First-principles data

compound, symmetry, case, theory, lowest zone-centre optic mode frequency (negative when imaginary) [1/cm]
ZrTiO4, Cmmm, +0.8% biaxial strain in the (100) plane, rigid-ion Morse (force field), 177.3
Al2PAs, R3m, -, PET-MAD-S 1.6 (machine-learned potential), 91.30
SnMg2GeO6, R3, -, SevenNet-l3i5+D3(BJ) (machine-learned potential), 198.6
AlLu2As3, P-6m2, -, PET-MAD-S 1.6 (machine-learned potential), 44.24
CuRuTi2, P4mm, -, PBEsol, 152.2
ReTa, Cmmm, -, PET-OMat-S (machine-learned potential), 132.1
NiPdPt2Si4, Pm, -, SevenNet-0 (machine-learned potential), 60.10
In2SeS, R3m, sheared by +1.12% between the [1-100] and [0001] axes, PBE+D3(BJ), 40.87
ReO3-type WO3, -, -, PBEsol, -244.0
wurtzite GaAs, P63mc, +1.5% [0001] uniaxial strain, r2SCAN, 62.16
B1 ZnO, -, (001) in-plane biaxial strain of +1%, LDA, 208.7
K2LiFeF6, P-3m1, -, PBE+U, -28.15
Ga6P2AsSb3, Pm, -, PET-MAD-S 1.6 (machine-learned potential), 49.63
ZnCdTe2, R3m, "+2% (0001) biaxial strain, out-of-plane dimension fixed", PBE, 36.29
SnHfO4, Cmmm, -0.5% [010] uniaxial strain, PBE, 116.1
InScN2, R-3m, +1.2% [1-100] uniaxial strain, PET-MAD-S 1.6+D3(BJ) (machine-learned potential), 154.7